When interstitial H adjacent to a Ga-on-Ti substitution in rutile titanium(IV) oxide (P4_2/mnm) (charge -1, spin 1/2, about C1 symmetry, nucleus: O with 3 Ti at 1.88 to 2.04 Å, 2.04 Å from the atom with the most spin) is calculated with HSE, the net p spin on the atom (in its PAW sphere) is -0.008 electrons.
When the band of the Si-H stretch of SiH3 bonded to Si (2 modes per cell) at the reacting site after the step Si2H6(g) → Si2H5* + H* (at two bonded surface atoms (bare Si and bare Ge)) on otherwise H-passivated (110) surface of Si (1.3 nm² surface cell) is calculated with r2SCAN+rVV10 (remark: the product may have lower forms), the harmonic wavenumber of the band's lowest mode is 2193 cm-1, the harmonic wavenumber of the band's highest mode is 2215 cm-1, the harmonic wavenumber (as seen by a field normal to the surface) is 2195 cm-1 and the harmonic wavenumber (as seen by a field parallel to the surface) is 2213 cm-1.
When the aqueous conversion of [Cr(C6H6O7)(H2O)4]⁺ (octahedral, quartet, ligand bound by 1 alcohol O and 1 carboxyl O, protonated at carboxyl O ×2) to [Cr(C6H6O7)(H2O)3]⁺ (octahedral, quartet, ligand bound by 1 alcohol OH and 2 carboxyl O, protonated at carboxyl O and coordinated alcohol O) (balanced by liquid water; ligand, in any protonation state: citrate) is calculated with ωB97M-V/SMD//B3LYP-D4 with 12 explicit outer waters and a learned potential's vibrations (remark: not checked against measurements; unsure by about 10 kJ/mol), the standard Gibbs energy change at 25 °C is 8.0 kJ/mol.
We ran r²SCAN on an O atom (bonded to 3 In; 2.62 Å from the defect) at interstitial H (charge -1; as H on metal; nearest metals In at 1.7 Å, In at 2.0 Å, In at 3.1 Å, In at 3.5 Å and Ga at 3.7 Å) in a-In–Ga–Zn–O with cation ratio In:Ga:Zn = 10:1:1 (remark: not checked against measurements; a learned potential made the glass; usually not the lowest form at this charge; without the cell's charged background, about 0.2 eV higher per unit of positive charge; with the core hole its sign may differ) and found that its initial-state O 1s binding-energy shift (relative to its element's mean in the defect-free film) is -0.32 eV and its initial-state O 1s binding-energy shift (relative to the same atom without the defect) is -0.04 eV.